Computed values

When amorphous Zr33Si31Ti19Hf17 oxide is calculated with r²SCAN+rVV10 (remark: a learned potential made the glass; this method failed its lab check; its conductivities tend to be low), the kAF (T = 100 K) is 0.392 W m⁻¹ K⁻¹, the kAF (T = 150 K) is 0.555 W m⁻¹ K⁻¹, the kAF (T = 200 K) is 0.675 W m⁻¹ K⁻¹, the kAF (T = 250 K) is 0.762 W m⁻¹ K⁻¹, the kAF (T = 400 K) is 0.910 W m⁻¹ K⁻¹ and the kAF (T = 500 K) is 0.959 W m⁻¹ K⁻¹.
We ran r2SCAN on a-Al0.57Si0.25Sc0.18O1.625 (remark: a learned potential made the glass) and found that its per-atom formation energy is -3.165 eV atom⁻¹.
When amorphous As47Ga8Si5Se32Te8 is calculated with a learned potential, the mass density ρm is 4.448 g/cm³, the number density is 34.486 atoms/nm³ and the average coordination is 2.796.
We ran r2SCAN on Fe0.77Ni0.09B0.14 metallic glass (remark: a learned potential made the glass; some cells are partly ordered; this method failed its lab check) and found that its vibrational contribution to the thermal conductivity at 300 K is 0.93 W m⁻¹ K⁻¹.
When amorphous Hf89La11 oxynitride with 5% N is calculated with r²SCAN+rVV10 (remark: a learned potential made the glass), the material density is 9.17 g/cm³.
When a N interstitial (N_i) in a-Al–Si–O (25 at.% Al, 12.5 at.% Si and 62.5 at.% O) is calculated with HSE06 (remark: this method failed its lab check; a learned potential made the glass; HSE06 spreads holes too much in silica), the site-to-site standard deviation of the ε(+1/0) transition level relative to the valence band maximum is 0.49 eV, the site-to-site standard deviation of the ε(0/-1) transition level relative to the valence band maximum is 0.41 eV, the site-to-site standard deviation of the ε(-1/-2) transition level relative to the valence band maximum is 0.52 eV and the site-to-site standard deviation of the ε(0/-2) transition level relative to the valence band maximum is 0.32 eV.
When amorphous Si82La12Al6 oxynitride with 48% N is calculated with r2SCAN (remark: a learned potential made the glass), the dielectric constant κ (static) is 9.119.
When a-Hf0.5Si0.23Lu0.14Al0.13O1.865 is calculated with r²SCAN+rVV10 (remark: a learned potential made the glass), the material density is 7.04 g/cm³.
We ran r2SCAN on Ni0.5Mo0.32W0.18 metallic glass (remark: a learned potential made the glass; some cells are partly ordered; this method failed its lab check) and found that its total thermal conductivity λ at T = 100 K is 2.49 W m⁻¹ K⁻¹, its total thermal conductivity λ at T = 150 K is 3.58 W m⁻¹ K⁻¹, its total thermal conductivity λ at T = 200 K is 4.60 W m⁻¹ K⁻¹, its total thermal conductivity λ at T = 250 K is 5.61 W m⁻¹ K⁻¹, its total thermal conductivity λ at T = 400 K is 8.59 W m⁻¹ K⁻¹ and its total thermal conductivity λ at T = 500 K is 10.6 W m⁻¹ K⁻¹.
When a-Si0.52La0.25Zr0.23O1.875 is calculated with r²SCAN+rVV10 (remark: a learned potential made the glass; this method failed its lab check; its conductivities tend to be low), the kAF (T = 600 K) is 0.794 W m⁻¹ K⁻¹.
When a-Al0.75Mg0.19La0.06O1.405 is calculated with r²SCAN+rVV10 (remark: a learned potential made the glass; this method failed its lab check; its conductivities tend to be low), the kAF (T = 100 K) is 0.528 W m⁻¹ K⁻¹, the kAF (T = 150 K) is 0.833 W m⁻¹ K⁻¹, the kAF (T = 200 K) is 1.06 W m⁻¹ K⁻¹, the kAF (T = 250 K) is 1.23 W m⁻¹ K⁻¹, the kAF (T = 400 K) is 1.51 W m⁻¹ K⁻¹ and the kAF (T = 500 K) is 1.60 W m⁻¹ K⁻¹.
We ran r2SCAN on a-Sn0.13Ge0.49Se0.38 (remark: a learned potential made the glass) and found that its dielectric constant κ (static) is 26.698.